According to DFT (r2SCAN), a Zn atom (bonded to 4 O; 3.78 Å from the defect) at an O vacancy holding two H (charge +2; as one H on metal and a hydroxyl; the missing O was bonded to 2 Ga and 2 Zn; nearest metals Ga at 1.8 Å, Ga at 1.9 Å, Zn at 2.6 Å, Zn at 3.4 Å and Zn at 3.6 Å) in reduced-density amorphous InGaZnO4 (ρ = 5.24 g cm⁻³) (remark: not checked against measurements; a learned potential made the glass; includes a lasting rearrangement of the glass; without the cell's charged background, about 0.2 eV higher per unit of positive charge; with the core hole its sign may differ) has a Zn 1s binding energy shift without final-state effects, relative to the Zn average in the defect-free film of -0.22 eV and an initial-state chemical shift of the Zn 1s XPS binding energy from the same atom's defect-free value of -0.09 eV.